{"formula": "H substituting for one Sc atom at a depth of 4.9 Å in Al/Sc-terminated Al3Sc(111)", "case": "H sits at the side of the vacancy, whose formation is included", "xc": "r2SCAN+rVV10 on rescaled rev-vdW-DF2 geometries", "remark": "the same calculation in rev-vdW-DF2 missed its lab check on pure metals", "substitution energy (H taken from gaseous ½ H2, Sc returned to solid Sc) [eV]": 3.11}
{"formula": "scission of surface-bound CH2NCH into surface-bound CH2 and HCN on the Hf/N termination of HfN(100)", "xc": "r2SCAN+rVV10//rev-vdW-DF2", "remark": "the same calculation in rev-vdW-DF2 missed its lab check; the program warned about an electronic state", "activation energy (Ea) relative to the adsorbed reactant state [eV]": 0.72}
{"formula": "rutile-type IrO2", "case": "r²SCAN geometry", "xc": "LAK + Boltzmann transport with a constant mean free path", "remark": "the same calculation in r2SCAN missed its lab check", "Hall carrier concentration nH at 295 K (from the magnitude of the mean RH) [×10²² cm⁻³]": 7.98, "ratio of Hall mobility to mean free path (in nm) at 295 K [cm²/Vs]": 0.653}
{"formula": "Ti(CH3)Cl3* on γ-TiAl(110) with Al termination", "xc": "rev-vdW-DF2", "remark": "this method missed its lab check", "Ead (negative = bound) [eV]": -2.36, "formation energy relative to Ti(s), CH4(g), HCl(g) and H2(g) [eV]": -5.29}